DFT results

Task: estimate the DFT-PBE result for a substitutional I impurity at the Se site in Zn3SSeTe [P3m1, #156] (1 in 4).
Answer: lattice parameter along the a axis 4.162 Å, c 10.16 Å, average distance from the dopant site to its 4 nearest neighbors 2.866 Å and ΔV_atom/V_atom 4.472 %

Task: estimate the DFT-PBEsol result for a substitutional Ga impurity at the Al site (site 4 of 5) in ordered W0.5Mo0.5Al5 [P312, #149] (1 in 40).
Answer: lattice parameter along the a axis 4.877 Å, c 8.828 Å, average distance from the dopant site to its 12 nearest neighbors 2.785 Å and ΔV_atom/V_atom 0.019 %

Q: What does DFT (r2SCAN) give for a substitutional Sr impurity at the Na site in ordered Na0.5Li1.5S [Fd-3m, #227] (1 in 4)?
A: The lattice parameter along the a axis is 11.98 Å, the average distance from the dopant site to its 12 nearest neighbors is 3.139 Å and the ΔV_atom/V_atom is 6.642 %.

Q: What does PBE+D3(BJ) give for 1T-HfS2 [P-3m1, #164] (under +3% of biaxial strain in the (0001) plane)?
A: The lattice parameter along the a axis is 3.706 Å and the c is 5.689 Å.
Measurements on unstrained HfS2 (P-3m1) find a = 3.623 Å.

Task: estimate the DFT-PBE result for a substitutional C impurity at the N site (4-fold site) in MgSiN2 [P3m1, #156] (1 in 18).
Answer: lattice parameter along the a axis 3.107 Å, c 5.346 Å, average distance from the dopant atom to the nearest neighboring atom 1.728 Å and ΔV_atom/V_atom 0.732 %

Q: What does DFT (LDA) give for an isolated sheet of Al2InGaTeSe3?
A: The lattice parameter along the a axis is 3.833 Å, the lattice constant b is 6.652 Å and the out-of-plane distance between the outermost atoms is 5.109 Å.

Q: What does DFT (r2SCAN) give for Hf9Si9C16P2 [R3m, #160] (far pair)?
A: The lattice parameter along the a axis is 10.22 Å, the c is 16.57 Å and the minimum distance between the two phosphorus atoms is 5.497 Å.

Task: estimate the PBE+D3(BJ) result for Hf2ZrS5Se [P3m1, #156].
Answer: lattice parameter along the a axis 3.630 Å and c 17.39 Å

Task: estimate the DFT-PBEsol result for Hf6ZrC4N3 [R3m, #160].
Answer: lattice parameter along the a axis 3.237 Å and c 55.34 Å

Q: What does DFT-PBE give for a substitutional Cd impurity at the Sr site in cubic SrTiO3 (1 in 8)?
A: The lattice parameter along the a axis is 3.930 Å, the average distance from the dopant site to its 12 nearest neighbors is 2.774 Å and the ΔV_atom/V_atom is -0.556 %.

Task: estimate the DFT-PBE result for a substitutional Al impurity at the Pb site in PbSi2N4 [I-42d, #122] (1 in 4).
Answer: lattice parameter along the a axis 6.816 Å, c 6.988 Å, average distance from the dopant site to its 4 nearest neighbors 1.900 Å and ΔV_atom/V_atom -3.733 %

Task: estimate the DFT-PBEsol result for Si substituting for As (next to 4 Al) in GaAl2PAs2 [P3m1] (1 in 8).
Answer: lattice parameter along the a axis 3.947 Å, c 9.789 Å, average distance from the dopant site to its 4 nearest neighbors 2.429 Å and ΔV_atom/V_atom 0.107 %

Q: What does DFT-PBEsol give for TiNbAlC [P-3m1, #164]?
A: The lattice parameter along the a axis is 3.063 Å and the c is 13.77 Å.

Q: What does PBE+D3(BJ) give for a substitutional Bi impurity at the Sn site in HfSnPtSe6 [P3m1, #156] (1 in 4)?
A: The lattice parameter along the a axis is 3.790 Å, the c is 16.93 Å, the average distance from the dopant site to its 6 nearest neighbors is 2.837 Å and the ΔV_atom/V_atom is 0.571 %.

Q: What does rev-vdW-DF2 give for ordered W0.25Mo0.75O3 [Amm2, #38]?
A: The lattice parameter along the a axis is 7.510 Å, the lattice constant b is 3.773 Å, the c is 14.37 Å, the density ρ is 5.413 g/cc, the average nearest-neighbor distance is 1.807 Å and the mean interlayer spacing ⟨d⟩ is 7.185 Å.

Q: What does DFT-PBE give for Ga substituting for Li in LiAg2 [P-3m1] (1 in 9)?
A: The lattice parameter along the a axis is 2.931 Å, the c is 6.856 Å, the average distance from the dopant site to its 12 nearest neighbors is 2.837 Å and the ΔV_atom/V_atom is -0.001 %.